Relaxed structures from a DFT study of interstitial B at the Si core of the Frank partial of vacancy type in SiC (P63mc)

They can include metastable forms and reference structures, such as a clean host or a free molecule. Learned potentials proposed many of the starting structures, and made any amorphous part.

The defect in the dipole's cell (BC360Si360, charge +2, net moment 1 μB), relaxed in r2SCAN:
721
Lattice="15.9459 -19.0004 0.0069 16.0182 19.0004 0.1043 0 0 12.3107" pbc="T T T"
Si 19.471 -8.437 0.047
C 14.191 -6.49 0.047
C 21.252 -8.991 0.052
Si 24.796 -8.033 0.069
C 19.477 -6.546 0.067
C 24.794 -6.15 0.074
Si 15.974 -5.935 0.062
Si 21.231 -5.873 0.067
C 16.021 -4.062 0.094
C 21.247 -4 0.083
C 10.706 -3.709 0.064
Si 17.777 -3.447 0.092
Si 12.542 -3.337 0.096
C 17.856 -1.57 0.121
Si 16.113 -0.937 0.139
Si 21.336 -0.935 0.105
C 8.989 2.867 0.117
C 19.483 3.419 0.131
Si 10.732 3.748 0.149
Si 21.236 3.999 0.108
Si 16.024 4.06 0.136
C 10.689 5.608 0.113
Si 7.12 5.749 0.066
C 21.277 5.847 0.1
C 16.01 5.93 0.114
Si 12.456 6.377 0.113
Si 17.768 6.573 0.105
C 7.128 7.659 0.065
C 12.467 8.257 0.094
C 17.77 8.462 0.087
Si 10.659 8.685 0.086
Si 15.992 9.079 0.088
C 10.66 10.571 0.068
C 12.687 -1.511 0.175
Si 10.975 -0.869 0.227
C 16.112 0.929 0.165
C 21.174 0.889 0.182
Si 14.374 1.551 0.19
Si 19.461 1.554 0.153
C 14.29 3.411 0.152
C 11.041 0.919 0.285
Si 9.22 1.025 0.394
Si 6.357 0.231 1.224
C 4.496 -0.357 1.35
C 7.997 -3.319 1.407
Si 4.46 -2.306 1.422
Si 0.799 0.325 1.437
C 16.789 -16.752 1.478
C 18.622 -14.198 1.523
C 13.237 -14.037 1.509
Si 15.039 -13.487 1.519
Si 20.41 -13.517 1.549
C 15.043 -11.57 1.545
C 9.729 -11.106 1.523
Si 13.288 -10.822 1.539
C 7.944 -8.391 1.504
Si 11.512 -8.149 1.54
C 6.164 -5.677 1.479
Si 7.968 -5.225 1.464
C 2.63 -2.902 1.451
Si 24.264 -1.09 1.526
C 25.231 0.495 1.455
Si 27.195 0.546 1.527
C 6.352 2.287 1.48
Si 2.672 2.879 1.474
C 20.403 -11.584 1.575
Si 18.609 -10.997 1.562
C 18.597 -9.094 1.58
C 13.264 -8.932 1.556
C 23.923 -8.738 1.604
Si 16.826 -8.461 1.576
Si 22.117 -8.303 1.596
C 16.837 -6.57 1.599
C 22.114 -6.426 1.61
C 11.516 -6.267 1.556
Si 18.599 -5.947 1.606
Si 13.333 -5.834 1.588
Si 23.857 -5.697 1.611
C 18.629 -4.071 1.63
C 13.392 -3.984 1.631
C 23.825 -3.848 1.618
Si 15.172 -3.421 1.639
Si 20.368 -3.433 1.614
Si 9.814 -3.011 1.606
Si 25.506 -2.976 1.606
C 29.112 -2.931 1.582
C 20.453 -1.568 1.633
C 30.898 -0.305 1.557
C 27.373 2.525 1.584
Si 29.202 3.03 1.59
Si 8.039 3.31 1.63
Si 23.896 3.779 1.59
C 8.031 5.222 1.617
C 23.932 5.624 1.605
C 18.642 5.929 1.648
Si 25.757 6 1.61
Si 9.777 6.1 1.643
Si 20.413 6.509 1.636
C 9.797 7.987 1.627
Si 7.982 8.377 1.606
C 15.124 8.423 1.631
C 20.419 8.386 1.621
Si 23.995 8.722 1.614
Si 13.329 8.942 1.629
Si 18.656 9.078 1.623
C 13.32 10.843 1.61
C 18.643 10.974 1.607
Si 11.513 11.299 1.605
Si 22.202 11.415 1.604
Si 16.86 11.633 1.606
C 11.498 13.218 1.596
C 16.843 13.555 1.589
Si 13.224 14.088 1.59
Si 18.641 14.173 1.581
Si 14.98 16.755 1.568
C 15.271 -1.555 1.681
Si 13.54 -0.916 1.712
Si 18.684 -0.945 1.659
C 13.563 0.926 1.743
C 18.663 0.92 1.705
Si 21.971 1.537 1.666
Si 16.924 1.563 1.705
C 11.678 3.323 1.699
C 22.094 3.341 1.66
C 16.891 3.437 1.68
Si 13.405 3.992 1.687
Si 18.63 4.061 1.665
C 13.372 5.843 1.656
Si 15.123 6.538 1.65
C 9.948 -1.179 1.795
Si 11.822 1.508 1.799
C 8.763 -0.069 2.043
C 7.283 -0.56 2.611
Si 7.18 -2.51 2.901
Si 3.572 0.306 2.922
C 14.051 -16.689 3.019
Si 15.887 -16.095 3.023
Si 8.846 -7.85 3.043
C 8.83 -5.952 3.021
Si 5.313 -4.948 3.01
C 5.346 -3.004 2.971
C 1.724 -0.324 2.963
C 3.591 2.239 3.004
Si 5.409 2.909 3.028
C 15.919 -14.171 3.053
Si 17.719 -13.555 3.065
Si 12.391 -13.294 3.052
C 17.719 -11.635 3.095
C 12.384 -11.385 3.074
Si 15.944 -10.97 3.089
Si 21.265 -10.883 3.122
Si 10.638 -10.571 3.064
C 15.934 -9.075 3.108
C 21.252 -8.99 3.129
C 10.599 -8.682 3.073
Si 14.176 -8.368 3.101
Si 19.471 -8.436 3.125
Si 24.797 -8.035 3.143
C 14.191 -6.49 3.125
C 19.476 -6.541 3.145
C 24.797 -6.153 3.142
Si 15.974 -5.935 3.141
Si 21.229 -5.871 3.149
Si 10.657 -5.573 3.095
Si 26.529 -5.272 3.14
C 10.705 -3.709 3.142
Si 22.959 -3.316 3.146
C 26.497 -3.333 3.136
Si 28.172 -2.331 3.119
C 23.152 -1.235 3.14
C 28.066 -0.266 3.082
Si 29.98 0.361 3.096
Si 24.612 1.267 3.059
C 24.708 3.079 3.127
Si 26.57 3.337 3.131
C 5.386 4.875 3.08
C 26.606 5.245 3.148
Si 7.119 5.749 3.143
Si 23.081 6.323 3.149
C 7.128 7.66 3.142
C 10.661 10.571 3.145
C 21.305 10.842 3.145
C 15.976 10.981 3.148
Si 14.177 11.552 3.146
Si 19.539 11.586 3.143
C 14.15 13.495 3.131
C 19.529 13.505 3.124
Si 15.934 14.188 3.125
C 15.907 16.117 3.107
Si 17.734 16.751 3.092
C 16.022 -4.062 3.174
C 21.234 -3.979 3.166
Si 17.779 -3.448 3.177
Si 12.542 -3.338 3.175
C 17.863 -1.57 3.209
Si 21.198 -1.028 3.201
Si 16.114 -0.938 3.223
B 22.797 0.429 3.165
Si 19.476 1.558 3.239
C 8.989 2.867 3.195
C 14.292 3.41 3.231
C 19.496 3.411 3.208
Si 10.731 3.748 3.227
Si 21.246 3.99 3.201
Si 16.025 4.06 3.217
C 10.689 5.609 3.19
C 21.281 5.838 3.175
C 16.011 5.93 3.192
Si 12.456 6.378 3.191
Si 17.768 6.573 3.184
C 23.079 8.194 3.152
C 12.467 8.257 3.172
C 17.77 8.461 3.165
Si 10.659 8.685 3.163
Si 21.323 8.955 3.156
Si 15.991 9.079 3.166
C 12.687 -1.512 3.253
Si 10.975 -0.869 3.305
C 16.116 0.927 3.251
C 21.217 0.859 3.279
Si 14.377 1.551 3.273
C 11.041 0.919 3.364
Si 9.22 1.025 3.472
Si 6.357 0.231 4.301
C 4.495 -0.357 4.427
Si 7.968 -5.224 4.541
C 7.996 -3.319 4.485
C 2.63 -2.902 4.529
Si 4.459 -2.306 4.5
Si 0.802 0.326 4.514
C 16.791 -16.751 4.556
C 18.623 -14.198 4.601
C 13.241 -14.035 4.587
Si 15.041 -13.485 4.597
Si 20.411 -13.516 4.626
C 15.044 -11.569 4.623
C 9.731 -11.104 4.601
Si 18.609 -10.996 4.64
Si 13.288 -10.823 4.617
C 13.264 -8.932 4.634
C 7.944 -8.391 4.581
Si 11.512 -8.149 4.618
C 11.516 -6.267 4.634
C 6.164 -5.677 4.556
C 30.905 -0.305 4.634
C 25.352 0.451 4.59
Si 27.261 0.531 4.635
C 6.352 2.287 4.558
Si 2.673 2.879 4.552
Si 14.983 16.755 4.645
C 20.403 -11.584 4.652
C 18.598 -9.094 4.658
C 23.924 -8.738 4.679
Si 16.827 -8.46 4.654
Si 22.117 -8.304 4.672
C 16.838 -6.57 4.677
C 22.115 -6.426 4.683
Si 18.6 -5.946 4.688
Si 13.334 -5.834 4.667
Si 23.859 -5.7 4.675
C 18.633 -4.07 4.713
C 13.392 -3.985 4.709
C 23.83 -3.853 4.669
Si 15.172 -3.422 4.719
Si 20.372 -3.431 4.729
Si 9.813 -3.011 4.684
Si 25.513 -2.987 4.673
C 29.116 -2.932 4.659
Si 24.289 -1.099 4.702
C 27.388 2.526 4.665
Si 29.212 3.034 4.669
Si 8.038 3.31 4.708
C 22.109 3.332 4.728
Si 23.897 3.793 4.674
C 8.031 5.223 4.694
C 23.937 5.632 4.683
C 13.372 5.843 4.734
C 18.645 5.926 4.723
Si 25.76 6.004 4.69
Si 9.776 6.1 4.721
Si 15.123 6.538 4.728
Si 20.417 6.505 4.714
C 9.797 7.987 4.705
Si 7.982 8.377 4.683
C 15.124 8.423 4.708
C 20.421 8.383 4.697
Si 23.996 8.723 4.691
Si 13.329 8.943 4.707
Si 18.656 9.077 4.7
C 13.32 10.844 4.688
C 18.643 10.973 4.685
Si 11.513 11.299 4.683
Si 22.202 11.415 4.681
Si 16.86 11.633 4.684
C 11.499 13.219 4.673
C 16.843 13.555 4.667
Si 13.225 14.087 4.667
Si 18.641 14.173 4.659
C 15.271 -1.556 4.762
C 20.464 -1.564 4.77
Si 13.54 -0.916 4.79
Si 18.695 -0.946 4.76
C 13.564 0.926 4.822
C 18.699 0.92 4.786
Si 16.945 1.563 4.785
C 11.678 3.323 4.777
C 16.898 3.436 4.756
Si 13.406 3.992 4.765
Si 18.638 4.057 4.752
C 9.947 -1.179 4.873
Si 11.822 1.508 4.877
Si 22.133 1.512 4.867
C 8.762 -0.069 5.12
C 7.282 -0.56 5.688
C 5.346 -3.004 6.049
Si 7.179 -2.511 5.979
C 1.725 -0.324 6.042
Si 3.572 0.306 6
C 14.056 -16.689 6.099
Si 15.889 -16.094 6.102
C 15.92 -14.17 6.131
Si 17.72 -13.554 6.143
Si 12.393 -13.297 6.131
Si 10.639 -10.569 6.143
Si 8.846 -7.85 6.12
C 8.83 -5.952 6.098
Si 5.313 -4.947 6.088
Si 24.644 1.261 6.106
C 3.592 2.239 6.082
Si 5.409 2.909 6.106
C 17.72 -11.635 6.172
C 12.383 -11.387 6.152
Si 15.945 -10.969 6.167
Si 21.266 -10.884 6.199
C 15.935 -9.074 6.186
C 21.253 -8.991 6.206
C 10.599 -8.68 6.15
Si 14.176 -8.368 6.179
Si 19.472 -8.437 6.203
Si 24.797 -8.034 6.217
C 14.191 -6.49 6.203
C 19.479 -6.545 6.223
C 24.795 -6.151 6.212
Si 15.975 -5.934 6.22
Si 21.233 -5.872 6.231
Si 10.657 -5.573 6.172
Si 26.527 -5.269 6.219
C 21.253 -3.999 6.247
C 10.705 -3.709 6.219
Si 22.99 -3.316 6.23
C 26.496 -3.332 6.214
Si 28.178 -2.334 6.198
C 23.17 -1.412 6.211
C 28.108 -0.269 6.17
Si 29.995 0.357 6.18
C 24.705 3.086 6.208
Si 26.58 3.329 6.213
C 5.387 4.875 6.158
C 26.604 5.243 6.227
Si 7.12 5.749 6.221
C 21.285 5.836 6.249
Si 23.08 6.329 6.227
C 7.128 7.66 6.22
C 23.079 8.199 6.228
C 12.467 8.257 6.249
C 17.77 8.46 6.241
Si 10.659 8.685 6.241
Si 21.324 8.956 6.233
Si 15.992 9.079 6.243
C 10.661 10.571 6.223
C 21.304 10.843 6.222
C 15.976 10.981 6.226
Si 14.177 11.552 6.224
Si 19.539 11.586 6.22
C 14.15 13.495 6.209
C 19.529 13.505 6.201
Si 15.934 14.187 6.203
C 15.907 16.117 6.186
Si 17.734 16.751 6.171
C 16.022 -4.062 6.252
Si 17.78 -3.446 6.259
Si 12.541 -3.338 6.252
C 17.862 -1.57 6.292
C 12.686 -1.512 6.331
Si 16.117 -0.939 6.303
Si 21.369 -0.927 6.297
C 16.125 0.927 6.325
Si 14.383 1.551 6.348
Si 19.542 1.552 6.332
C 8.989 2.867 6.272
C 14.294 3.41 6.307
C 19.5 3.415 6.287
Si 10.731 3.748 6.304
Si 21.254 3.981 6.287
Si 16.029 4.058 6.294
C 10.689 5.608 6.267
C 16.012 5.929 6.269
Si 12.456 6.378 6.269
Si 17.77 6.571 6.261
Si 10.974 -0.87 6.382
C 11.039 0.919 6.44
C 21.306 0.902 6.383
Si 9.219 1.025 6.549
Si 6.357 0.231 7.379
C 4.495 -0.357 7.505
C 16.792 -16.751 7.635
C 6.164 -5.676 7.634
Si 7.968 -5.225 7.619
C 7.996 -3.319 7.562
C 2.63 -2.902 7.607
Si 4.459 -2.306 7.578
Si 0.804 0.325 7.595
C 25.338 0.431 7.628
C 6.352 2.287 7.635
Si 2.673 2.88 7.63
C 18.623 -14.198 7.679
C 13.24 -14.037 7.665
Si 15.041 -13.486 7.674
Si 20.411 -13.517 7.704
C 15.044 -11.569 7.7
C 20.404 -11.585 7.73
C 9.732 -11.101 7.678
Si 18.61 -10.997 7.718
Si 13.288 -10.823 7.695
C 18.598 -9.095 7.735
C 13.264 -8.932 7.711
Si 16.828 -8.459 7.732
C 7.944 -8.389 7.659
Si 11.512 -8.148 7.696
C 11.516 -6.267 7.711
Si 13.334 -5.834 7.744
C 29.116 -2.934 7.74
Si 24.244 -1.109 7.74
C 30.91 -0.305 7.718
Si 27.252 0.523 7.7
C 27.384 2.519 7.743
Si 29.209 3.031 7.748
C 16.843 13.555 7.745
Si 13.224 14.086 7.746
Si 18.641 14.173 7.736
Si 14.983 16.755 7.725
C 23.926 -8.739 7.757
Si 22.118 -8.307 7.751
C 16.841 -6.568 7.755
C 22.118 -6.436 7.763
Si 18.605 -5.942 7.765
Si 23.864 -5.712 7.761
C 18.642 -4.065 7.788
C 13.391 -3.985 7.787
C 23.844 -3.888 7.76
Si 15.171 -3.422 7.796
Si 20.389 -3.411 7.792
Si 9.813 -3.011 7.762
Si 25.504 -2.983 7.759
C 15.269 -1.557 7.837
C 20.492 -1.546 7.818
Si 18.726 -0.943 7.827
Si 8.038 3.31 7.786
C 22.102 3.348 7.825
C 16.898 3.436 7.833
Si 23.884 3.807 7.763
Si 13.406 3.992 7.841
Si 18.64 4.056 7.827
C 8.031 5.222 7.772
C 23.938 5.645 7.758
C 13.372 5.843 7.811
C 18.644 5.927 7.8
Si 25.76 6.007 7.77
Si 9.777 6.1 7.798
Si 15.124 6.538 7.804
Si 20.417 6.505 7.79
C 9.798 7.986 7.782
Si 7.984 8.377 7.761
C 15.124 8.423 7.785
C 20.421 8.384 7.773
Si 23.996 8.725 7.769
Si 13.329 8.943 7.784
Si 18.657 9.077 7.777
C 13.32 10.844 7.765
C 18.643 10.974 7.762
Si 11.512 11.299 7.761
Si 22.202 11.415 7.759
Si 16.86 11.633 7.761
C 11.497 13.218 7.752
Si 13.539 -0.916 7.867
C 13.563 0.926 7.895
C 18.706 0.923 7.861
Si 16.956 1.563 7.859
C 11.678 3.323 7.853
C 9.946 -1.179 7.951
Si 11.822 1.508 7.953
Si 22.204 1.505 7.986
C 8.762 -0.069 8.198
C 7.282 -0.56 8.766
C 5.346 -3.004 9.127
Si 7.18 -2.51 9.057
C 1.725 -0.324 9.122
Si 3.572 0.306 9.079
Si 24.507 1.272 9.069
C 14.052 -16.691 9.177
Si 15.886 -16.096 9.18
C 15.919 -14.171 9.209
Si 17.719 -13.555 9.221
Si 12.39 -13.296 9.208
C 17.719 -11.635 9.25
C 12.385 -11.385 9.23
Si 15.945 -10.97 9.244
Si 10.64 -10.568 9.22
C 10.599 -8.68 9.229
Si 8.846 -7.85 9.198
C 8.83 -5.952 9.176
Si 10.657 -5.573 9.25
Si 5.313 -4.948 9.166
C 28.087 -0.271 9.246
C 3.592 2.239 9.16
Si 5.409 2.909 9.184
C 5.387 4.875 9.236
Si 17.734 16.751 9.249
Si 21.266 -10.885 9.277
C 15.935 -9.074 9.264
C 21.253 -8.994 9.285
Si 14.176 -8.368 9.256
Si 19.472 -8.437 9.28
Si 24.8 -8.039 9.299
C 14.192 -6.49 9.28
C 19.479 -6.547 9.3
C 24.8 -6.163 9.299
Si 15.975 -5.934 9.296
Si 21.233 -5.872 9.304
Si 26.525 -5.269 9.298
C 16.024 -4.062 9.328
C 21.251 -4.001 9.32
C 10.705 -3.709 9.297
Si 17.783 -3.444 9.33
Si 12.541 -3.338 9.329
Si 22.988 -3.32 9.299
C 26.495 -3.334 9.296
Si 28.171 -2.335 9.277
C 23.155 -1.418 9.285
Si 29.985 0.357 9.258
C 8.989 2.867 9.35
C 24.706 3.092 9.277
Si 26.56 3.328 9.289
C 26.606 5.245 9.302
C 10.689 5.608 9.345
Si 7.12 5.749 9.299
C 21.28 5.845 9.331
C 16.011 5.93 9.345
Si 23.077 6.333 9.303
Si 12.457 6.377 9.346
Si 17.769 6.573 9.337
C 7.129 7.66 9.298
C 23.078 8.202 9.306
C 12.469 8.256 9.327
C 17.77 8.462 9.319
Si 10.66 8.683 9.319
Si 21.323 8.956 9.31
Si 15.992 9.079 9.32
C 10.664 10.568 9.301
C 21.304 10.844 9.3
C 15.976 10.981 9.304
Si 14.177 11.552 9.302
Si 19.539 11.586 9.298
C 14.149 13.495 9.288
C 19.529 13.505 9.279
Si 15.933 14.187 9.282
C 15.907 16.117 9.265
C 17.866 -1.569 9.357
C 12.685 -1.512 9.407
Si 16.121 -0.938 9.373
Si 21.355 -0.919 9.363
C 16.117 0.927 9.393
Si 14.379 1.551 9.42
Si 19.533 1.552 9.412
C 14.292 3.41 9.383
C 19.493 3.419 9.367
Si 10.731 3.748 9.381
Si 21.248 3.989 9.358
Si 16.026 4.059 9.369
Si 10.974 -0.869 9.46
C 11.04 0.919 9.517
C 21.274 0.912 9.473
Si 9.219 1.025 9.626
Si 6.357 0.231 10.457
C 7.996 -3.319 10.64
C 4.496 -0.357 10.583
C 16.79 -16.752 10.712
C 13.237 -14.038 10.742
C 7.944 -8.39 10.738
C 6.164 -5.677 10.712
Si 7.968 -5.224 10.697
C 2.63 -2.902 10.685
Si 4.459 -2.306 10.655
Si 0.8 0.325 10.672
C 25.261 0.461 10.661
C 6.352 2.287 10.713
Si 2.672 2.879 10.708
C 18.622 -14.199 10.756
Si 15.038 -13.487 10.752
Si 20.41 -13.517 10.782
C 15.043 -11.57 10.778
C 20.403 -11.585 10.808
C 9.732 -11.101 10.755
Si 18.609 -10.997 10.795
Si 13.288 -10.823 10.773
C 18.597 -9.095 10.813
C 13.264 -8.932 10.788
C 23.926 -8.739 10.838
Si 16.827 -8.46 10.809
Si 22.118 -8.307 10.828
Si 11.512 -8.148 10.774
C 16.84 -6.569 10.832
C 22.117 -6.435 10.841
C 11.516 -6.267 10.789
Si 18.603 -5.943 10.84
Si 13.334 -5.834 10.821
Si 23.863 -5.71 10.837
C 23.84 -3.885 10.84
Si 9.813 -3.011 10.839
Si 25.498 -2.977 10.835
C 29.112 -2.932 10.819
Si 24.23 -1.104 10.795
C 30.901 -0.306 10.796
Si 27.201 0.533 10.758
C 27.373 2.52 10.817
Si 29.2 3.028 10.823
Si 23.883 3.805 10.826
C 8.031 5.222 10.85
C 23.935 5.644 10.833
Si 25.759 6.005 10.844
Si 7.983 8.377 10.839
Si 23.996 8.723 10.847
C 13.32 10.843 10.844
C 18.643 10.974 10.84
Si 11.512 11.299 10.839
Si 22.202 11.415 10.837
Si 16.86 11.633 10.839
C 11.496 13.218 10.831
C 16.843 13.555 10.823
Si 13.222 14.087 10.825
Si 18.641 14.173 10.814
Si 14.98 16.755 10.803
C 18.638 -4.067 10.863
C 13.392 -3.984 10.864
Si 15.171 -3.421 10.871
Si 20.384 -3.416 10.858
C 15.269 -1.556 10.911
C 20.477 -1.554 10.887
Si 13.54 -0.916 10.942
Si 18.713 -0.944 10.896
C 18.663 0.921 10.925
Si 16.931 1.563 10.929
Si 8.039 3.31 10.863
C 11.678 3.323 10.931
C 16.89 3.438 10.91
C 22.093 3.354 10.903
Si 13.406 3.992 10.919
Si 18.63 4.061 10.897
C 13.372 5.843 10.889
C 18.641 5.931 10.879
Si 9.777 6.1 10.876
Si 15.124 6.538 10.882
Si 20.414 6.51 10.866
C 9.798 7.986 10.86
C 15.124 8.423 10.863
C 20.42 8.387 10.853
Si 13.329 8.942 10.862
Si 18.656 9.078 10.855
C 9.947 -1.179 11.028
C 13.563 0.926 10.972
Si 11.822 1.508 11.03
Si 22.152 1.513 11.05
C 8.763 -0.069 11.276
C 7.283 -0.56 11.844
Si 7.18 -2.51 12.134
Si 24.47 1.287 12.137
Si 5.313 -4.948 12.243
C 5.346 -3.004 12.204
C 1.724 -0.325 12.198
Si 3.572 0.306 12.156
C 3.591 2.238 12.237
C 14.047 -16.691 12.253
Si 15.884 -16.096 12.256
C 15.918 -14.172 12.286
Si 17.718 -13.555 12.299
Si 12.389 -13.296 12.285
C 17.719 -11.636 12.328
C 12.384 -11.386 12.307
Si 15.944 -10.97 12.322
Si 10.639 -10.57 12.298
C 15.934 -9.075 12.341
C 10.599 -8.681 12.307
Si 14.176 -8.368 12.334
Si 8.846 -7.85 12.276
C 8.83 -5.952 12.254
Si 10.657 -5.572 12.328
C 28.053 -0.266 12.317
Si 29.972 0.359 12.332
Si 5.409 2.909 12.261
C 24.704 3.096 12.346
C 5.386 4.874 12.314
C 15.906 16.117 12.342
Si 17.733 16.75 12.326
Si 21.266 -10.884 12.355
Si 26.524 -5.268 12.376
Si 22.98 -3.311 12.368
C 26.488 -3.333 12.374
Si 28.163 -2.332 12.354
C 23.143 -1.407 12.362
Si 26.556 3.328 12.36
C 26.605 5.245 12.379
Si 23.078 6.326 12.381
C 23.079 8.196 12.385
Si 21.323 8.955 12.389
C 21.305 10.843 12.378
C 15.976 10.981 12.381
Si 14.177 11.552 12.379
Si 19.539 11.586 12.375
C 14.15 13.495 12.365
C 19.529 13.505 12.357
Si 15.933 14.187 12.359
